With r²SCAN, we obtain for Bi12ZnO20 (I23) an avg. Bader vol. (Bi) of 19.0 Å³, an avg. Bader vol. (Zn) of 10.5 Å³ and an avg. Bader vol. (O) of 13.8 Å³.
With r²SCAN, we obtain for rhodium silicide (Rh$_{4}$Si$_{5}$) (P2$_{1}$/m) an avg. Bader vol. (Rh) of 17.6 Å³ and an avg. Bader vol. (Si) of 11.4 Å³.
With r²SCAN, we obtain for the Nb-W-Mn compound Nb$_{5}$W$_{4}$Mn (P4/mmm) an avg. Bader vol. (Nb) of 14.7 Å³, an avg. Bader vol. (W) of 19.3 Å³ and an avg. Bader vol. (Mn) of 15.0 Å³.
Calculations on strontium bismuth aluminum oxide (Sr$_{2}$BiAlO$_{6}$) (Fm$\bar{3}$m) with r²SCAN yield an avg. Bader vol. (Sr) of 16.0 Å³, an avg. Bader vol. (Bi) of 11.3 Å³, an avg. Bader vol. (Al) of 3.2 Å³ and an avg. Bader vol. (O) of 13.2 Å³.
With r2SCAN+rVV10, we obtain for UBi₃K₃Se₈ (R-3m, No. 166) an avg. Bader vol. (K) of 22.1 Å³, an avg. Bader vol. (Bi) of 23.8 Å³, an avg. Bader vol. (U) of 21.0 Å³ and an avg. Bader vol. (Se) of 38.3 Å³.
With r²SCAN, we obtain for ZrTi12Sn3 (Pmmm) an avg. Bader vol. (Zr) of 22.4 Å³, an avg. Bader vol. (Ti) of 15.3 Å³ and an avg. Bader vol. (Sn) of 29.1 Å³.
With r²SCAN, we obtain for the Sc-Ir-Pd compound Sc$_{5}$Ir$_{4}$Pd (P4/mmm) an avg. Bader vol. (Sc) of 9.7 Å³, an avg. Bader vol. (Ir) of 24.0 Å³ and an avg. Bader vol. (Pd) of 23.5 Å³.
Calculations on the Pt-Sn-Bi compound Pt$_{2}$SnBi$_{3}$ (Pm) with r2SCAN+rVV10 yield an avg. Bader vol. (Pt) of 24.4 Å³, an avg. Bader vol. (Sn) of 23.0 Å³ and an avg. Bader vol. (Bi) of 27.1 Å³.